NaCl-type CeP / r²SCAN+rVV10 / CIE 1976 lightness 68 / CIELAB a* 0.00 / colour coordinate b* 1 / CIELAB chroma 1